At the DD-PBE0 on HSE06 geometries level, substitutional N on the O site in ordered Hf0.5Zr0.5O2 (space group Pc) (polar orthorhombic phase, Hf and Zr in alternate (001) planes, charge 0, spin 1/2, on the O site with 2 Hf and 1 Zr at a mean 2.11 Å, about C1 symmetry, nucleus: O with 2 Zr at 2.03 to 2.15 Å and 1 Hf at 2.13 Å, 2.82 Å from the atom with the most spin) (remark: this charge is never the stable one) shows a ¹⁷O isotropic hyperfine coupling constant of -9.12 MHz, an electron–nuclear dipolar coupling constant T for ¹⁷O (A∥ = A_iso + 2T) of -4.24 MHz, a ¹⁷O quadrupole coupling constant of 1.76 MHz and a Voronoi spin population of the atom of 0.024 electrons.

According to DD-PBE0 on HSE06 geometries, substitutional N on the O site in MgO (charge 0, spin 1/2, about D3d symmetry, nucleus: O with 6 Mg at 2.10 Å, 5.94 Å from the atom with the most spin, mean of 6 alike) has a ¹⁷O isotropic hyperfine coupling constant of -0.21 MHz, an electron–nuclear dipolar coupling constant T for ¹⁷O (A∥ = A_iso + 2T) of -0.19 MHz, a ¹⁷O quadrupole coupling constant of -0.04 MHz and a Voronoi spin population of the atom of 0.001 electrons.

According to PBEsol on HSE06 geometries, As on Hf's site in monoclinic HfO2 (space group P21/c) (charge -2, spin 1/2, about C1 symmetry, nucleus: O with 1 As at 1.86 Å and 2 Hf at 2.02 to 2.16 Å, 1.86 Å from the atom with the most spin) (remark: this charge is never the stable one) has a ¹⁷O isotropic hyperfine coupling constant of -4.88 MHz, an electron–nuclear dipolar coupling constant T for ¹⁷O (A∥ = A_iso + 2T) of -7.79 MHz, a ¹⁷O quadrupole coupling constant of -3.51 MHz and a Voronoi spin population of the atom of 0.062 electrons.

At the r²SCAN on HSE06 geometries level, a defect pair of a native O interstitial and interstitial H in quartz (SiO2) (space group P3221) (charge 0, spin 1/2, about C1 symmetry, nucleus: O with 2 Si at 1.60 to 1.61 Å, 2.32 Å from the atom with the most spin) (remark: in a test radical the isotropic part was over 25% off the all-electron value) shows a ¹⁷O isotropic hyperfine coupling constant of -35.7 MHz and an electron–nuclear dipolar coupling constant T for ¹⁷O (A∥ = A_iso + 2T) of -13.2 MHz.

At the DD-PBE0 on HSE06 geometries level, substitutional Ga on the Ti site in rutile TiO2 (charge 0, spin 1/2, about C1 symmetry, nucleus: O with 1 Ga at 2.04 Å and 2 Ti at 2.14 Å, with the most spin) shows a ¹⁷O isotropic hyperfine coupling constant of -41.4 MHz, an electron–nuclear dipolar coupling constant T for ¹⁷O (A∥ = A_iso + 2T) of -122 MHz, a ¹⁷O quadrupole coupling constant of -12.7 MHz and a Voronoi spin population of the atom of 0.820 electrons.

According to r²SCAN on HSE06 geometries, substitutional Co on the Ga site in InGaZnO4 (space group P2/m) (Ga and Zn ordered in rows, charge +1, spin 3/2, about Cs symmetry, nucleus: O with 1 Co at 1.84 Å, 1 Ga at 1.93 Å and 1 Zn at 2.04 Å, 1.84 Å from the atom with the most spin, mean of 2 alike) (remark: the ground state is unsure; in a test radical the isotropic part was over 25% off the all-electron value) has a ¹⁷O isotropic hyperfine coupling constant of -22.3 MHz and an electron–nuclear dipolar coupling constant T for ¹⁷O (A∥ = A_iso + 2T) of -2.93 MHz.

At the DD-PBE0 on HSE06 geometries level, substitutional In on the Al site in α-Al2O3 (space group R-3c) (charge -1, spin 1/2, about C3 symmetry, nucleus: O with 3 Al at 1.82 to 1.93 Å and 1 In at 2.34 Å, 2.34 Å from the atom with the most spin, mean of 3 alike) (remark: this charge is never the stable one) shows a ¹⁷O isotropic hyperfine coupling constant of -30.9 MHz, an electron–nuclear dipolar coupling constant T for ¹⁷O (A∥ = A_iso + 2T) of -3.18 MHz, a ¹⁷O quadrupole coupling constant of 2.48 MHz and a Voronoi spin population of the atom of 0.023 electrons.

According to DD-PBE0 on HSE06 geometries, substitutional Fe on the Sn site in rutile SnO2 (space group P42/mnm) (charge -1, spin 5/2, about D2h symmetry, nucleus: O with 2 Sn at 2.04 Å and 1 Fe at 2.05 Å, 2.05 Å from the atom with the most spin, mean of 2 alike) has a ¹⁷O isotropic hyperfine coupling constant of -13.9 MHz, an electron–nuclear dipolar coupling constant T for ¹⁷O (A∥ = A_iso + 2T) of -2.12 MHz, a ¹⁷O quadrupole coupling constant of 6.10 MHz and a Voronoi spin population of the atom of 0.085 electrons.

According to PBEsol on HSE06 geometries, a defect pair of a missing O atom and a missing O atom in hexagonal GeO2 (charge +1, spin 1/2, about C1 symmetry, nucleus: O with 2 Ge at 1.73 to 1.76 Å, 3.88 Å from the atom with the most spin) (remark: this charge is never the stable one) has a ¹⁷O isotropic hyperfine coupling constant of -16.1 MHz, an electron–nuclear dipolar coupling constant T for ¹⁷O (A∥ = A_iso + 2T) of -8.21 MHz, a ¹⁷O quadrupole coupling constant of -7.24 MHz and a Voronoi spin population of the atom of 0.049 electrons.

At the PBEsol on HSE06 geometries level, Si on Zn's site next to a vacancy of Zn in wurtzite ZnO (space group P63mc) (charge +2, spin 1, about Cs symmetry, nucleus: O with 3 Zn at 2.00 to 2.01 Å, with the most spin, mean of 2 alike) shows a ¹⁷O isotropic hyperfine coupling constant of -8.92 MHz, an electron–nuclear dipolar coupling constant T for ¹⁷O (A∥ = A_iso + 2T) of -29.0 MHz, a ¹⁷O quadrupole coupling constant of -3.24 MHz and a Voronoi spin population of the atom of 0.432 electrons.

At the DD-PBE0 on HSE06 geometries level, a defect pair of a missing O atom and substitutional C on the O site in monoclinic ZrO2 (charge -1, spin 1/2, on the O site with 4 Zr at a mean 2.21 Å and the O site with 3 Zr at a mean 2.09 Å, about C1 symmetry, nucleus: O with 3 Zr at 2.04 to 2.16 Å, 3.79 Å from the atom with the most spin) shows a ¹⁷O isotropic hyperfine coupling constant of -5.67 MHz, an electron–nuclear dipolar coupling constant T for ¹⁷O (A∥ = A_iso + 2T) of -1.60 MHz, a ¹⁷O quadrupole coupling constant of 0.90 MHz and a Voronoi spin population of the atom of 0.031 electrons.

At the HSE06 level, substitutional N on the O site in hafnon (HfSiO4) (charge +3, spin 1, about C1 symmetry, nucleus: O with 1 Si at 1.63 Å and 2 Hf at 2.10 to 2.34 Å, 2.69 Å from the atom with the most spin) (remark: this charge is never the stable one; a lower, rearranged state exists) shows a ¹⁷O isotropic hyperfine coupling constant of -4.71 MHz, an electron–nuclear dipolar coupling constant T for ¹⁷O (A∥ = A_iso + 2T) of -2.36 MHz, a ¹⁷O quadrupole coupling constant of -3.02 MHz, an electric field gradient asymmetry parameter of 0.88, a Voronoi spin population of the atom of 0.025 electrons and a PAW-sphere s spin population of the atom of 0.001 electrons.